First-principles data

Compound, System, Theory, Remark, Result
"Al₀.₆₇Sc₀.₃₃N:In (2.08 cat%), layered hexagonal structure with the layers fixed flat", "σ = 0, single SQS configuration, Al₃₁Sc₁₆InN₄₈", r²SCAN+rVV10, -, volume/cation 21.98 Å3; c-to-a ratio 1.249
surface-hydroxylated m-HfO₂(1̄11) (2.3 OH_t and 2.3 OH_br per nm²), "Hf atom (in H2HfO2; bonded to 2 O, and to 2 O of the surface) of the adsorbed product of the step O-H* + O-Hf(OH)3* → (O)2Hf(OH)2* + H2O (earlier: HfCl4 binds at O-H and loses Cl as HCl, then H2O replaces the grafted group's Cl with OH, releasing HCl (three times)), areal coverage of 0.76 per square nanometer", r²SCAN on r²SCAN+rVV10 geometries, the product may have lower forms, "initial-state Bader charge of Hf (no core hole) 2.54 e; Bader charge on Hf in the core-hole state, including the charge of the hole 2.70 e; change in adsorbate Bader electron population from the ground state to the core-hole state (overestimates electron transfer) 0.55"
low-density a-InGaZnO₄ (ρ = 4.75 g/cm³), "O atom (bonded to 1 In and 2 Ga; 2.99 Å from the defect) at an O vacancy (charge 0; the missing O was bonded to 1 In and 2 Ga; nearest metals In at 1.6 Å, Ga at 1.6 Å, Ga at 2.5 Å, Ga at 3.3 Å and Ga at 3.6 Å)", r²SCAN, not checked against measurements; a learned potential made the glass; includes a lasting rearrangement of the glass; with the core hole its sign may differ, "O 1s XPS binding energy shift (initial-state approximation) referenced to the mean of all O sites in the defect-free film -0.02 eV; ΔEB(O 1s, initial state) with respect to the same site in the defect-free cell 0.11 eV"
hydroxyl-terminated α-Al₂O₃(0001) at a bridging OH coverage of 15.3 nm⁻², "Al atom (in C4H10AlO; bonded to O and C, and to 2 O of the surface) of the adsorbed product of the step O-H* + AlMe2(OiPr) → O-AlMe(OiPr)* + CH4, areal coverage of 0.73 per square nanometer", HSE06 ΔSCF on r²SCAN+rVV10 geometries, "its lab check passed, but had no case like this; its calibration, in a metal, may not carry over; the product may have lower forms", binding energy Eb of the aluminum 2p3/2 level with respect to the vacuum level of the surface without adsorbates (calibrated to one measured line) 77.34 eV